Computed values

Compound & Space group & Case & Functional & Remark & Result \\
\hline
MoTiTe$_4$ & P$\bar{6}$m2, #187 & point defect Sb$_\text{Mo}$, 1-in-4 replacement & TPSS & doubtful: it includes the strain energy of another functional's geometry & substitution energy 2.6 eV \\
HfZrCN & P4/mmm & neutral Hf vacancy, 32-atom cell, from the pure elements & PET-MAD-S 1.6 (machine-learned potential) & - & defect formation energy 4.2 eV \\
2H-WSSe & - & point defect Cl$_\text{Se}$, 1-in-8 replacement & PBEsol & doubtful: it includes the strain energy of another functional's geometry & substitution energy 0.9 eV \\
SnZrBa$_2$O$_6$ & P4/mmm, #123 & neutral point defect v$_\text{O}$ (next to 2 Sn), 30-atom cell, chemical potentials of the pure elements & SevenNet-0 (machine-learned potential) & - & defect formation energy 4.3 eV \\
K2TaNbO6 & P4/mmm & neutral K interstitial, 30-atom cell, from the pure elements & PBE & - & defect formation energy 5.2 eV \\
Sr$_2$Li$_2$CTe & Pmn2$_1$, #31 & neutral point defect Te$_\text{i}$, 24-atom cell, chemical potentials of the pure elements & PBEsol & - & defect formation energy -0.8 eV \\
alpha-silicon nitride & P31c, #159 & vanadium substitutional on Si (site 1 of 2), 1-in-12 replacement & LDA & doubtful: it includes the strain energy of another functional's geometry & substitution energy 2.0 eV \\
Zr$_2$CoNaF$_{11}$ & C2/m, #12 & - & PBEsol & - & computed gap between filled and empty levels 0.000 eV \\